Computed values

DD-PBE0 on HSE06 geometries gives interstitial Cu in alpha-quartz SiO2 (P3221) (charge 0, spin 1/2, about C2 symmetry, nucleus: O with 2 Si at 1.62 Å, 4.57 Å from the atom with the most spin, mean of 2 alike) (remark: this charge is never the stable one) a ¹⁷O Fermi contact term of -4.43 MHz, an anisotropic ¹⁷O hyperfine coupling constant b (A∥ = a + 2b) of -1.10 MHz, a ¹⁷O nuclear quadrupole coupling e²Qq/h of -5.05 MHz and an atomic spin population (Voronoi partitioning) of 0.006 electrons.